DFT results

* Y2NiB4O10 (P21/c): r²SCAN+U mean Bader charge (Y) 2.29 e, mean Bader charge (Ni) 1.31 e, mean Bader charge (B) 2.43 e, mean Bader charge (O) -1.56 e
* RbGd2CuSe4 (Cmcm, #63): r²SCAN+rVV10 mean Bader charge (Rb) 0.80 e, mean Bader charge (Gd) 1.85 e, mean Bader charge (Cu) 0.34 e, mean Bader charge (Se) -1.21 e
* ZrCuIn (P-62m): r²SCAN mean Bader charge (Zr) 1.44 e, mean Bader charge (Cu) -1.06 e, mean Bader charge (In) -0.38 e
* YMn2Si (R3m, #160): r²SCAN mean Bader charge (Y) 1.64 e, mean Bader charge (Mn) -0.16 e, mean Bader charge (Si) -1.31 e
* YbSc3(BO3)4 (P-1, #2): r²SCAN mean Bader charge (Yb) 2.25 e, mean Bader charge (Sc) 2.19 e, mean Bader charge (B) 2.42 e, mean Bader charge (O) -1.54 e
* Y4CoPd3 (P4/mmm, #123): r²SCAN mean Bader charge (Y) 1.59 e, mean Bader charge (Co) -1.48 e, mean Bader charge (Pd) -1.63 e
* Ba2B5O9Cl (Pnn2, #34): r²SCAN mean Bader charge (Ba) 1.66 e, mean Bader charge (B) 2.43 e, mean Bader charge (O) -1.63 e, mean Bader charge (Cl) -0.80 e
* Rb2Cd2Po2S (C2/m): r²SCAN+rVV10 mean Bader charge (Rb) 0.79 e, mean Bader charge (Cd) 0.59 e, mean Bader charge (Po) -0.79 e, mean Bader charge (S) -1.19 e
* MgRuGa (Pmmm, #47): r²SCAN mean Bader charge (Mg) 1.50 e, mean Bader charge (Ru) -1.58 e, mean Bader charge (Ga) 0.08 e
* Sc2FePtC (P4/mmm): r²SCAN mean Bader charge (Sc) 1.69 e, mean Bader charge (Fe) 0.30 e, mean Bader charge (Pt) -1.85 e, mean Bader charge (C) -1.83 e
* V5Cr (Cmmm, #65): r²SCAN mean Bader charge (V) 0.12 e, mean Bader charge (Cr) -0.61 e
* Mg3FeAl8Si10O36 (C2): r²SCAN+U mean Bader charge (Mg) 1.78 e, mean Bader charge (Fe) 1.52 e, mean Bader charge (Al) 2.58 e, mean Bader charge (Si) 3.35 e, mean Bader charge (O) -1.69 e
* Sr5Ga2Ge (I4/mcm, #140): r²SCAN mean Bader charge (Sr) 1.21 e, mean Bader charge (Ga) -1.70 e, mean Bader charge (Ge) -2.64 e
* C6H13InO3 (P1, #1): r²SCAN+rVV10 mean Bader charge (In) 1.52 e, mean Bader charge (H) 0.02 e, mean Bader charge (C) 0.31 e, mean Bader charge (O) -1.22 e
* Ag2SiTe3 (Imm2, #44): r²SCAN+rVV10 mean Bader charge (Ag) 0.14 e, mean Bader charge (Si) 0.78 e, mean Bader charge (Te) -0.35 e
* Na3Ag3CuCl8 (C2/m, #12): r²SCAN+U mean Bader charge (Na) 0.88 e, mean Bader charge (Ag) 0.62 e, mean Bader charge (Cu) 1.03 e, mean Bader charge (Cl) -0.69 e
* BaSrBiMgO6 (F-43m, #216): r²SCAN mean Bader charge (Ba) 1.59 e, mean Bader charge (Sr) 1.66 e, mean Bader charge (Bi) 2.62 e, mean Bader charge (Mg) 1.77 e, mean Bader charge (O) -1.27 e
* CaPt2Sb2 (P21/m, #11): r²SCAN mean Bader charge (Ca) 1.48 e, mean Bader charge (Pt) -1.10 e, mean Bader charge (Sb) 0.36 e
* CdSnGeO5 (C2/c, #15): r²SCAN mean Bader charge (Cd) 1.39 e, mean Bader charge (Sn) 2.63 e, mean Bader charge (Ge) 2.46 e, mean Bader charge (O) -1.30 e
* RuZn5 (Cmmm, #65): r²SCAN mean Bader charge (Ru) -0.52 e, mean Bader charge (Zn) 0.10 e
* Ca2Rh2Ge (C2/c, #15): r²SCAN mean Bader charge (Ca) 1.34 e, mean Bader charge (Rh) -1.22 e, mean Bader charge (Ge) -0.24 e
* Sr3(SeO3)2Cl2 (C2): r²SCAN mean Bader charge (Sr) 1.67 e, mean Bader charge (Se) 2.03 e, mean Bader charge (Cl) -0.83 e, mean Bader charge (O) -1.24 e
* Pd9PtAl2 (P4/mmm, #123): r²SCAN mean Bader charge (Pd) -0.37 e, mean Bader charge (Pt) -0.25 e, mean Bader charge (Al) 1.80 e
* Rb3Cu3P2 (R-3m, #166): r²SCAN+rVV10 mean Bader charge (Rb) 0.74 e, mean Bader charge (Cu) 0.00 e, mean Bader charge (P) -1.11 e
* RaPbF6 (R-3, #148): r²SCAN mean Bader charge (Ra) 1.81 e, mean Bader charge (Pb) 2.49 e, mean Bader charge (F) -0.72 e
* Li8Mn2Pa2O11 (P1, #1): r²SCAN+U mean Bader charge (Li) 0.90 e, mean Bader charge (Mn) 1.45 e, mean Bader charge (Pa) 2.81 e, mean Bader charge (O) -1.43 e
* Mn2Al3 (I4/mmm, #139): r²SCAN mean Bader charge (Mn) -0.52 e, mean Bader charge (Al) 0.35 e
* Mg3Pd2AgIn3 (P-62m, #189): r²SCAN mean Bader charge (Mg) 1.57 e, mean Bader charge (Pd) -1.49 e, mean Bader charge (Ag) -0.88 e, mean Bader charge (In) -0.28 e
* RhPd3Zn4 (Pmmm, #47): r²SCAN mean Bader charge (Rh) -0.54 e, mean Bader charge (Pd) -0.46 e, mean Bader charge (Zn) 0.48 e
* TmPO4 (I41/amd): r²SCAN mean Bader charge (Tm) 2.31 e, mean Bader charge (P) 3.89 e, mean Bader charge (O) -1.55 e
* Ba2ZnBiAs (Cmc21, #36): r²SCAN+rVV10 mean Bader charge (Ba) 1.27 e, mean Bader charge (Zn) 0.22 e, mean Bader charge (Bi) -1.32 e, mean Bader charge (As) -1.44 e
* Ti6Pb2O (P-3m1, #164): r²SCAN mean Bader charge (Ti) 0.79 e, mean Bader charge (Pb) -1.60 e, mean Bader charge (O) -1.52 e